Calculated properties

r2SCAN run on amorphous In-Ga-Zn oxide (In:Ga:Zn = 4:1:1), Zn atom (bonded to 4 O and 1 H; to 4 O without the defect; 1.84 Å from the defect) at interstitial H (charge -1; as H on metal; nearest metals Ga at 1.6 Å, Zn at 1.8 Å, In at 2.5 Å, Zn at 2.7 Å and Ga at 3.1 Å) (remark: not checked against measurements; a learned potential made the glass; usually not the lowest form at this charge; includes a lasting rearrangement of the glass; without the cell's charged background, about 0.2 eV higher per unit of positive charge; with the core hole its sign may differ) finished: Zn 1s BE shift (initial state only) vs. mean Zn BE of the defect-free film = -0.07 eV, initial-state Zn 1s core-level binding energy shift relative to the same atom in the defect-free structure = 0.13 eV
transition-state theory on r2SCAN+rVV10 run on (101) surface of α-cristobalite SiO2 with 4.9 Q³ silanols per nm², reaction O-H* + GeH4 → O-GeH3* + H2 (first ligand exchange), 1.63 nm² surface cell (remark: this method missed its lab check on barriers) finished: log10 of the reaction rate per free site (s⁻¹) from the gas phase at 1 Torr and 100 °C = -20.5, log10 of the reaction rate per free site (s⁻¹) from the gas phase at 1 Torr and 200 °C = -15.5, log10 of the reaction rate per free site (s⁻¹) from the gas phase at 1 Torr and 300 °C = -12.3, log10 of the reaction rate per free site (s⁻¹) from the gas phase at 1 Torr and 400 °C = -10.0, log_10 k(100 °C) for barrier crossing by the adsorbed reactant (k in s⁻¹) = -13.7, log_10 k(200 °C) for barrier crossing by the adsorbed reactant (k in s⁻¹) = -8.3
harmonic transition-state theory on r2SCAN+rVV10//rev-vdW-DF2 run on surface reaction SiClN(CH3)2_ads → N(CH3)2_ads + SiCl_ads on Mo5Si3(110), Si termination (remark: the same calculation in rev-vdW-DF2 missed its lab check on barriers) finished: log10 of the forward rate coefficient in s⁻¹ at 200 °C = 1.1, log10 of the forward rate coefficient in s⁻¹ at 300 °C = 3.0, log10 of the forward rate coefficient in s⁻¹ at 400 °C = 4.3, log10 of the reverse rate constant in s⁻¹ at 300 °C, per site at unit coverages = 0.8
r2SCAN run on HfSi2 (hafnium disilicide) in Cmcm, orthorhombic, C49 phase (c < a < b setting), (100)[001] shear, remaining stress components relaxed to zero finished: shear force per unit deformed area at 1.4% shear strain = 1.80 GPa, shear force per unit deformed area at 3.5% shear strain = 4.45 GPa, shear force per unit deformed area at 7% shear strain = 8.62 GPa, shear force per unit deformed area at 10.5% shear strain = 12.3 GPa
optB88-vdW//rev-vdW-DF2 run on the reaction Ru(acac)3(g) + 27/10 SiH4(g) → Ru(s) + 27/10 SiH3OC(CH3)(CHC(CH3)(O))(g) + 3/10 CO2(g) + 6/5 CH4(g), acac: acetylacetonate (remark: this method missed its lab check, putting depositions too far uphill) finished: electronic reaction energy ΔEr = -2.36 eV, ΔG at 200 °C with each gas at 1 bar = -2.78 eV, ΔG at 300 °C with each gas at 1 bar = -2.91 eV, ΔG at 400 °C with each gas at 1 bar = -3.04 eV
RPBE//rev-vdW-DF2 run on cleavage of adsorbed RhO(chd) into surface-bound RhO and chd fragments on Rh(100), chd: 1,3-cyclohexadiene finished: ETS − EIS, with the adsorbed reactant as initial state = 0.59 eV
r2SCAN run on SiC (carborundum) in F-43m, cubic, Mo_Si at the C core of the 90° Shockley partial dislocation, Burgers vector 1/6⟨112⟩, line along ⟨110⟩, glide plane (111), core structure: glide set, with the double-period reconstruction, one defect per 12.3 Å of line finished: shortest interatomic distance to Mo at the core in charge state 0 = 1.82 Å, q_Löwdin(Mo) at the dislocation core, defect charge q = 0 = 1.05 e, core-centre distance of the minimum-energy site, charge 0 = 0.6 Å, ΔV/V (Voronoi) of its most favorable site in the clean core (q = 0) = 5.1 %
r2SCAN molecular dynamics run on H-modified Mo(110) (21.5 H nm⁻² added to the bare surface), recoil ejection of Mo from the surface, θ = 0° kick along the outward normal to Mo, anchored by 10 Mo-Mo and 4 Mo-H bonds, 1.17 Å below the highest atom, 0.84 nm² cell, 0 K (remark: not checked against measurements) finished: estimated outward kinetic energy of the ejected Mo atom after a recoil of 10.13 eV = 0.05 eV, estimated outward kinetic energy of the ejected Mo atom after a recoil of 10.94 eV = 0.95 eV, estimated outward kinetic energy of the ejected Mo atom after a recoil of 13.29 eV = 3.06 eV
HSE06 run on ZrSiO4 in I41/amd, Al on Si's site next to interstitial H, charge -1, spin 1/2, about C1 symmetry, nucleus: O with 1 Si at 1.61 Å and 2 Zr at 2.17 to 2.19 Å, 2.17 Å from the atom with the most spin (remark: this charge is never the stable one) finished: ¹⁷O isotropic hyperfine coupling constant = 5.18 MHz, uniaxial hyperfine constant b of the oxygen-17 nucleus (A∥ = a + 2b) = -2.08 MHz, spin density integrated over the atom's Voronoi cell = 0.043 electrons, PAW-sphere s spin population of the atom = -0.001 electrons, local p-channel spin population (PAW-sphere projection) = 0.003 electrons
rev-vdW-DF2 run on SiCH2CHCH2 on the Ni/Si-terminated NiSi(010) surface (b < a < c setting) (remark: this method missed its lab check) finished: ΔE_form with CH4, SiH4 and H2 gases as the energy reference = 1.19 eV
r2SCAN run on amorphous gallium zinc oxide with an atomic Ga:Zn ratio of 1:5, O atom (bonded to 4 Zn; 3.96 Å from the defect) at an O vacancy holding one H (charge +1; as H on metal; the missing O was bonded to 4 Zn; nearest metals Zn at 1.6 Å, Zn at 2.0 Å, Zn at 2.1 Å, Zn at 2.9 Å and Zn at 3.5 Å) (remark: not checked against measurements; a learned potential made the glass; without the cell's charged background, about 0.2 eV higher per unit of positive charge; with the core hole its sign may differ) finished: O 1s BE shift (initial state only) vs. mean O BE of the defect-free film = -0.10 eV, initial-state O 1s core-level binding energy shift relative to the same atom in the defect-free structure = -0.02 eV
r2SCAN on HSE06 geometries run on rutile germanium oxide, Au incorporated on the Ge sublattice, charge -1, spin 1, about D2h symmetry, nucleus: Ge with 6 O at 1.81 to 1.92 Å, 3.47 Å from the atom with the most spin, mean of 4 alike finished: ⁷³Ge quadrupolar coupling constant = 29.9 MHz, spin density integrated over the atom's Voronoi cell = 0.004 electrons